DFT results

| Compound | Symmetry | Functional | Total magnetic moment per atom [μB per atom] |
|---|---|---|---|
| tetragonal MgCu3 | P-4m2, #115 | DFT-r2SCAN | 0.0 |